crystal & symmetry & case & method & remark & result \\
\hline
amorphous InGaZnO_x (In/Ga/Zn molar ratio 2/3/1) & - & O atom (neighbours Ga at 2.05 Å (which has 5 O), In at 2.14 Å (5 O), In at 2.16 Å (6 O), In at 2.25 Å (4 O); 5.12 Å from the defect) at an O vacancy with one H 6.0 Å away (charge 0; as H on metal; the missing O was bonded to 1 In and 2 Ga; the metals nearest to the vacant site are In at 2.0 Å, Zn at 2.2 Å, Ga at 2.5 Å, Ga at 3.0 Å and In at 3.1 Å) & HSE06 on r²SCAN geometries & a learned potential made the glass; this form is never the stable one in HSE06 & s-orbital spin population in the atom's PAW sphere 0.008 electrons; α minus β p-electron population in the atom's PAW sphere 0.061 electrons \\
tetragonal Ta$_4$N$_5$ & I4/m, #87 & hydrogen hopping between interstitial positions, no tunneling, in the slowest direction, nearly isotropic & r²SCAN+rVV10 + harmonic transition-state theory on rescaled r²SCAN geometries and vibrations & not checked against measurements & log10 diffusivity (m²/s, T = 100 °C) -32.9; log10 diffusivity (m²/s, T = 400 °C) -20.8; log10 diffusivity (m²/s, T = 800 °C) -15.1; diffusion E$_a$ (local Arrhenius slope, 400 °C) 2.02 eV; log10 D$_0$ (D$_0$ in m²/s, T = 400 °C) -5.7 \\
amorphous Ga$_2$O$_3$ (a-Ga$_2$O$_3$) & - & O vacancy holding one H (charge 0; as H on metal; the missing O was bonded to 3 Ga; nearest metals Ga at 1.6 Å, Ga at 2.0 Å, Ga at 2.1 Å, Ga at 3.3 Å and Ga at 3.4 Å) & DFT-HSE06 & not checked against measurements; a learned potential made the glass & energy of charge state q minus the mean energy of states q−1 and q+1 (q is never stable when positive) 0.98 eV \\
interstitial O near the interface of SiO2 on Si0.5Ge0.5(001) strained to Si & - & 0.1 Å into the Si0.5Ge0.5 from interface 1, bonded to 2 Si at charge 0, bonded to 2 Si at charge -2 & HISS & one site in one model; shallow levels aren't counted & charge state with the lowest formation energy at every Fermi level in the Si$_{0.5}$Ge$_{0.5}$ gap 0.00 e \\
H$_2$O adsorbed on Ir(211) precovered with 1.6 hfac per nm² & - & 1.82 nm² cell, hfac: hexafluoroacetylacetonate & rev-vdW-DF2 & - & minimum bond length from adsorbed-species oxygen to surface iridium 2.16 Å; maximum O–H bond distance in the adsorbate 1.03 Å \\
single Pb atom adsorbed on Pt(100) & - & - & transition-state theory on r²SCAN+rVV10 & this method missed its lab check on barriers & adatom hop rate per path along the easy diffusion direction at 25 °C 28 s⁻¹; adatom hop rate per path along the easy diffusion direction at 100 °C 4000 s⁻¹; adatom hop rate per path along the easy diffusion direction at 250 °C 1.1e+06 s⁻¹; adatom hop rate per path along the easy diffusion direction at 400 °C 2.6e+07 s⁻¹ \\
W_Si near the SiO$_2$/Si$_3$N$_4$ interface & - & 1.2 Å into the amorphous SiO2 from interface 2, at a site bonded to 1 N + 3 O & DFT-HSE06 & one site in one model; this method missed its lab check & effective correlation energy U_eff at charge state +1 2.13 eV \\
amorphous InGaZnO_x (In/Ga/Zn molar ratio 1/4/1) & - & O atom (bonded to 2 In and 2 Ga; 2.99 Å from the defect) at an O vacancy holding two H (charge 0; as two H on metals; the missing O was bonded to 1 In, 1 Ga and 2 Zn; nearest metals Zn at 1.9 Å, Zn at 2.0 Å, In at 2.2 Å, Ga at 2.3 Å and Ga at 3.6 Å) & DFT-r2SCAN & not checked against measurements; a learned potential made the glass; includes a lasting rearrangement of the glass; with the core hole its sign may differ & ΔE$_B$(O 1s, initial state) with respect to the pristine-film O average 0.47 eV; O 1s binding energy shift in the initial-state approximation, relative to the same atom without the defect 0.08 eV \\
bare wurtzite ZnO(10-10) & - & reaction H2O → OH* + H* (dissociative adsorption), 1.34 nm² cell & HSE06-D3(BJ)//r²SCAN+rVV10 & r2SCAN+rVV10 missed its lab check on barriers; a higher saddle may lie on the way; a lower path may exist & barrier height ΔE‡ referenced to the adsorbed reactant state 0.57 eV; transition-state energy relative to the separated reactants -0.64 eV; reverse activation energy 0.55 eV \\
second transition state in the aqueous cleavage of the Si-O bond of Si(OH)3-OPO(OH)2 (a cluster model of phosphosilicate glass) by HF2⁻ with NH4⁺ & - & 3 further explicit waters, etchant at 1 mol/L, its parts already together, associative path; at this point: Si-O breaks and H transfer & B3LYP-D4/C-PCM & - & Si–O distance to the leaving group 2.242 Å; imag. freq. (abs. value) 150 cm⁻¹ \\
2×2 In adatom structure of clean InN(0001) & - & reaction PH3(g) → PH2* + H* (dissociative adsorption; PH2 goes to the In rest atom and H to the In adatom) at an adatom and the nearest rest atom (bare In and bare In), 1.30 nm² cell & HSE06-D3(BJ)//r²SCAN+rVV10 & not checked against measurements; its electronic state is in doubt; the surface has already gained unpaired spins & adsorption energy of the reactant before it reacts (negative values mean binding) -1.17 eV \\
Ta$_{48}$C$_{12}$N$_{40}$ (amorphous) & - & melt-quenched & r²SCAN on PBEsol geometries & some light atoms bonded to each other; a learned potential made the glass & approximate tantalum share of the summed partial densities of states at the Fermi energy 87 %; approximate carbon share of the summed partial densities of states at the Fermi energy 3 %; approximate nitrogen share of the summed partial densities of states at the Fermi energy 10 % \\
HfSiO4 & I41/amd & interstitial Pd & DD-RSH-CAM & a lower state may be missing; a further charge may be stable; the carriers may be the host's own; a charge may not be stable; this method missed its lab check & minimum stable charge state -4 e \\
bare anatase TiO2(101) & - & ordered monolayer of the carboxylic acid C7HF5O2 (R-COOH → RCOO* + H*, R = pentafluorophenyl, H* on a surface anion), 3.45 molecules per nm², 2 per cell & rev-vdW-DF2 & this kind of calculation missed its lab check; such tilts were far too large & mean chain tilt from the substrate normal 37 degrees \\
fluorinated m-HfO$_2$(001) with 7.6 bridging F/nm² & - & C atom (bonded to 3 H and C; C-C 1.54 Å) of intact adsorbed ZnEt2, coverage 0.95 per nm² & r²SCAN on r²SCAN+rVV10 geometries & one of several forms of this termination; the surface is metastable, as it has a lower form & Bader effective charge of carbon in the ground state 0.06 e; final-state partial charge on C from Bader analysis, including the charge of the core hole -1.09 e; Bader electron gain ΔN of the adsorbate in response to core ionization (overestimates the transferred charge) 0.12 \\
RuAl & Pm-3m & Ta migration by the vacancy mechanism, starting from Ta on Ru's site and a vacancy of Ru, whose lowest pair has Ta moved to Al's site & DFT-r2SCAN & this method missed its lab check; an upper bound & E$_a$ for diffusion at constant c$_v$ 1.93 eV \\
single Ge vacancy in the near-interface region of HfO$_2$ on (001)-oriented Ge & - & 4.7 Å into the Ge from interface 1, the upper (001) face of Ge against HfO2, at a site bonded to 4 Ge & DFT-HSE06 & one site in one model; one charge is only metastable; this method missed its lab check; includes rebonding & vertical transition level relative to the Ge valence band maximum, q = +1 → 0 0.27 eV; Franck-Condon shift in the final state of the +1 → 0 charge transition 0.53 eV; vertical transition level relative to the Ge valence band maximum, q = 0 → +1 -0.42 eV; Franck-Condon shift in the final state of the 0 → +1 charge transition 0.16 eV; configuration-coordinate difference ΔQ between the +1 and 0 charge states 17.2 amu^½ Å \\
distorted cubic TaN(100) without adsorbates & - & Si atom (bonded to 2 H and 2 N, and to N of the surface) of intact adsorbed SiH2(NEt2)2, coverage 0.65 per nm² & RPBE ΔSCF on r²SCAN+rVV10 geometries & not checked against measurements; the thin slab distorts; the surface is metastable, as it has a lower form; the slab is probably too thin, so it may be 0.4 eV off & core-level Si 2p3/2 binding-energy shift (relative to Si bonded to 2 H and 2 N in gaseous SiH2(NEt2)2, after adding the adsorbate-free surface's work function) -0.73 eV \\
monoclinic ZrO$_2$ & - & nearest-neighbor V$_{O}$–Sc$_{Zr}$ pair, charge 0, spin 1/2, on the O site with 3 Zr at a mean 2.09 Å, about C1 symmetry, nucleus: Zr with 6 O at 2.04 to 2.26 Å, with the most spin & DD-PBE0 on HSE06 geometries & - & Voronoi spin population of the atom 0.312 electrons \\
InGaZnO$_4$ & - & PKA on the O sublattice, layered, Ga/Zn-ordered structure, axes b < a < c, bonded to 1 Ga and 3 In, 182-atom cell at 0 K, kicked along [1 -0.25 -0.31], 65° from pointing at a bonded neighbour, on a line that passes 0.7 Å from the O atom 4.5 Å ahead, one trajectory after a recoil of 13.1 eV & HSE06 on r²SCAN geometries & not checked against measurements; may depend on the k-points and the cell's size & excess energy of the relaxed damaged cell over the undamaged cell 6.45 eV \\
amorphous indium gallium oxide with an atomic In:Ga ratio of 1:5 & - & O atom (bonded to 1 In and 3 Ga; 3.46 Å from the defect) at an O vacancy (charge 0; the missing O was bonded to 2 In and 2 Ga; nearest metals Ga at 1.0 Å, Ga at 2.2 Å, In at 2.2 Å, In at 2.8 Å and Ga at 3.2 Å) & LAK on r²SCAN geometries & such values missed their lab check; a learned potential made the glass & C_Q(¹⁷O) 3.57 MHz \\
MgO & Fm-3m & B on Mg's site, net spin 0 μB at charge +1 and 1 μB at charge 0 & r²SCAN + one-dimensional multiphonon theory with HSE06 coupling & such values missed their lab check badly, and real capture can be far faster & hole-capture cross section of the 0 charge state at 300 K, direct multiphonon process 5e-24 cm² \\
hexagonal GaN & - & nearest-neighbor Mn$_{Ga}$–B$_{Ga}$ pair, in its lowest form at each charge & DFT-r2SCAN & not checked against measurements & lowest principal value of the force dipole tensor at defect charge q = -1, Fermi level at the top of the valence band (positive when it dilates the crystal) -14.0 eV; middle of the three eigenvalues of the elastic dipole P, charge state q = -1, Fermi level pinned at the VBM, P > 0 for expansion -10.5 eV; elastic dipole tensor, max. principal value (q = -1, E$_F$ at VBM, > 0 for expansion) -10.2 eV \\
InP (space group F-43m) doped with 6.1×10²⁰ cm⁻³ Y occupying 3.12% of the In sublattice & - & periodic array of neutral dopants, at the undoped r2SCAN+rVV10 lattice, no spin-orbit coupling & TASK on r²SCAN geometries & not checked against measurements & avg. energy of the Y d level in the CB (vs. VBM) 3.01 eV; onset of the Y d band within the conduction band, measured from the valence band top 2.89 eV; upper edge of the Y d level in the conduction band relative to the VBM 3.18 eV; occupancy of the Y d level in the conduction band 0.0 %; projection of the conduction-band Y d level onto the Y atom 32 % \\